{"compound": "bcc Ta (110) surface", "system": "13.9 Å film", "method": "MACE-MPA-0 (machine-learned potential)", "surface energy γ [J m⁻²]": 2.21, "experiment": "Ta (bcc, Im-3m): mean surface energy 2.8 J/m²"}
{"compound": "ZrN (101̄0) surface", "space_group": "P6₃/mmc, no. 194", "system": "11.0 Å film", "method": "PBE+rVV10L", "remark": "doubtful: it includes the strain energy of another functional's geometry", "surface energy γ [J m⁻²]": 1.85}
{"compound": "GeSc₂SeTe₃ (100) surface", "space_group": "Imm2, no. 44", "system": "8.6 Å film", "method": "PET-MAD-S 1.6 (machine-learned potential)", "surface energy γ [J m⁻²]": 0.21}
{"compound": "FeAs₄ (001) surface", "space_group": "C2/c, no. 15", "system": "14.8 Å film", "method": "PET-OMat-S (machine-learned potential)", "surface energy γ [J m⁻²]": 0.50}
{"compound": "WTa₂ (100) surface", "space_group": "Fmmm, no. 69", "system": "6.4 Å film", "method": "PET-OMat-S (machine-learned potential)", "surface energy γ [J m⁻²]": 3.05}
{"compound": "ordered Sn₀.₅Si₀.₅O₂ (110) surface", "space_group": "C222₁, no. 20", "system": "5.1 Å film", "method": "GGA-PBEsol", "surface energy γ [J m⁻²]": 0.38}
{"compound": "SnSe₂ (110) surface", "space_group": "I4̄2d, no. 122", "system": "10.2 Å film", "method": "r2SCAN+rVV10", "remark": "doubtful: it includes the strain energy of another functional's geometry", "surface energy γ [J m⁻²]": 0.64}
{"compound": "ordered Ta₀.₂₅Nb₀.₇₅Ru (010) surface", "space_group": "Cmmm, no. 65", "system": "17.8 Å film", "method": "PET-MAD-S 1.6 (machine-learned potential)", "surface energy γ [J m⁻²]": 2.99}
{"compound": "Ag₂Th (101̄1) surface", "space_group": "P6/mmm, no. 191", "system": "10.3 Å film", "method": "r2SCAN+D3(BJ)", "surface energy γ [J m⁻²]": 1.43}
{"compound": "AlH3", "space_group": "Pnnm", "system": "(010) surface, 11.0 Å film", "method": "GGA-PBE", "remark": "doubtful: it includes the strain energy of another functional's geometry", "surface energy γ [J m⁻²]": 0.46}
{"compound": "ordered Ga₀.₂₅Al₀.₇₅Sb (112̄0) surface", "space_group": "R3m, no. 160", "system": "11.0 Å film", "method": "PET-OMat-S (machine-learned potential)", "surface energy γ [J m⁻²]": 0.52}
{"compound": "MnP-type ZrTe (100) surface", "system": "3.7 Å film", "method": "GGA-PBE", "surface energy γ [J m⁻²]": 1.21}
{"compound": "MoGaAs", "space_group": "I4mm", "system": "(100) surface, 8.2 Å film", "method": "MACE-MPA-0 (machine-learned potential)", "surface energy γ [J m⁻²]": 1.46}
{"compound": "CaN₂ (100) surface", "space_group": "I4/mmm, no. 139", "system": "5.3 Å film", "method": "MACE-MPA-0 (machine-learned potential)", "surface energy γ [J m⁻²]": 0.45}
{"compound": "SnF2", "space_group": "Fm-3m", "system": "(111) surface, 16.7 Å film", "method": "LDA", "surface energy γ [J m⁻²]": 0.15}
{"compound": "ZnMgSSe (112̄0) surface", "space_group": "P3m1, no. 156", "system": "10.0 Å film", "method": "SevenNet-0 (machine-learned potential)", "surface energy γ [J m⁻²]": 0.43}
{"compound": "WTiCN (112̄0) surface", "space_group": "P3m1, no. 156", "system": "8.6 Å film", "method": "GGA-PBEsol", "remark": "doubtful: it includes the strain energy of another functional's geometry", "surface energy γ [J m⁻²]": 3.46}
{"compound": "ordered Hf₀.₅Zr₀.₅Au₂ (100) surface", "space_group": "C2/m, no. 12", "system": "8.7 Å film", "method": "GGA-PBE", "remark": "doubtful: it includes the strain energy of another functional's geometry", "surface energy γ [J m⁻²]": 1.65}
{"compound": "ordered Cd₀.₅Zn₀.₅S (112̄0) surface", "space_group": "P3m1, no. 156", "system": "6.0 Å film", "method": "PET-MAD-S 1.6 (machine-learned potential)", "surface energy γ [J m⁻²]": 0.44}
{"compound": "NiZrSi₂ (100) surface", "space_group": "Pmn2₁, no. 31", "system": "5.8 Å film", "method": "LDA", "remark": "doubtful: it includes the strain energy of another functional's geometry", "surface energy γ [J m⁻²]": 1.88}
{"compound": "B4 ZnO (101̄0) surface", "system": "5.7 Å film", "method": "PBE+D3(BJ)", "remark": "doubtful: it includes the strain energy of another functional's geometry", "surface energy γ [J m⁻²]": 1.04}
{"compound": "VTiO₄ (100) surface", "space_group": "I4̄m2, no. 119", "system": "3.8 Å film", "method": "GGA-PBE", "surface energy γ [J m⁻²]": 0.40}
{"compound": "BiPd₂SrP (110) surface", "space_group": "I4mm, no. 107", "system": "4.4 Å film", "method": "MACE-MPA-0 (machine-learned potential)", "surface energy γ [J m⁻²]": 0.53}
{"compound": "NaCl-type LuS (110) surface", "system": "11.3 Å film", "method": "GGA-PBEsol", "surface energy γ [J m⁻²]": 1.18}
{"compound": "HgAs₂O₆ (112̄0) surface", "space_group": "P3̄1m, no. 162", "system": "5.0 Å film", "method": "MACE-MPA-0 (machine-learned potential)", "surface energy γ [J m⁻²]": 0.38}
{"compound": "Ga5AsSb4", "space_group": "I-4m2", "system": "(100) surface, 8.7 Å film", "method": "PET-MAD-S 1.6 (machine-learned potential)", "surface energy γ [J m⁻²]": 0.57}
{"compound": "monoclinic Ga₂O₃ (100) surface", "system": "6.0 Å film", "method": "GGA-PBE", "remark": "doubtful: it includes the strain energy of another functional's geometry", "surface energy γ [J m⁻²]": 0.46}
{"compound": "ordered KCl₀.₅I₀.₅ (112̄0) surface", "space_group": "R3̄m, no. 166", "system": "11.4 Å film", "method": "PET-MAD-S 1.6 (machine-learned potential)", "surface energy γ [J m⁻²]": 0.23}
{"compound": "GaNi₂As (010) surface", "space_group": "Pmc2₁, no. 26", "system": "11.6 Å film", "method": "GGA-PBE", "surface energy γ [J m⁻²]": 1.24}
{"compound": "ordered Mg₀.₈Zn₀.₂O (100) surface", "space_group": "C2/m, no. 12", "system": "4.3 Å film", "method": "MACE-MPA-0+D3(BJ) (machine-learned potential)", "surface energy γ [J m⁻²]": 3.30}
{"compound": "TiGeSi (001) surface", "space_group": "C2/c, no. 15", "system": "4.3 Å film", "method": "LDA", "remark": "doubtful: it includes the strain energy of another functional's geometry", "surface energy γ [J m⁻²]": 1.88}
{"compound": "ordered W₀.₅Mo₀.₅Si₂ (101) surface", "space_group": "P4/mmm, no. 123", "system": "8.9 Å film", "method": "PET-MAD-S 1.6 (machine-learned potential)", "surface energy γ [J m⁻²]": 2.37}